{"formula": "GdLaSi4", "sg": "No. 119", "xc": "DFT-PBEsol", "mean atomic volume [Å³/atom]": 20.0}